Simulation summary

Within DFT-r2SCAN, InSc2CuS4 (space group Cmcm) is found to have a m_e* along a of 0.38 m₀, a m_e* along b of 1.2 m₀ and an electron effective mass along [001] of 1.4 m₀.
Within DFT-r2SCAN, PmPuO4 (space group R-3m) is found to have a m_e* (∥ ab) of 4.4 m₀ and an electron effective mass along [001] of 10 m₀.
Within DFT-r2SCAN, Bi3CmO6 (space group R3) is found to have a m_e* (∥ ab) of 0.84 m₀ and an electron effective mass along [001] of 1.9 m₀.
Rb3P2Cl9 (space group P-3m1) was studied in r²SCAN+rVV10, where its m_e* (∥ ab) equals 0.57 m₀ and its electron effective mass along [001] equals 0.49 m₀.